First-principles data

Crystal & Method & d$_{min}$(adatom–Cu) at the saddle point of the lowest-energy hopping path [Å] & Transition-state height above the clean surface's topmost atom, for the lowest-barrier hop [Å] & Bader charge at the transition state for the most favourable hop [e] & Magnitude of the adatom's Hirshfeld spin moment at the transition state of the lowest-barrier hop [μB] \\
\hline
a single Al adatom on Cu(110) under 3% of biaxial compression & r2SCAN+rVV10 & 2.36 & 1.05 & 1.16 & 0.00 \\